Computed values

Q: What does MACE-MPA-0 (machine-learned potential) give for AuIrFe16 (space group C2/m)?
A: The cell volume per atom is 13 Å³ per atom.

Q: What does r2SCAN give for wurtzite-stannite ZnAg2GeS4?
A: The cell volume per atom is 21 Å³ per atom.

Task: estimate the PBEsol result for Zn2MgSSe2 (space group Imm2).
Answer: cell volume per atom 22 Å³ per atom

Task: estimate the PET-OMAD-S (machine-learned potential) result for Ta3W2Al6 (space group Cmmm).
Answer: cell volume per atom 16 Å³ per atom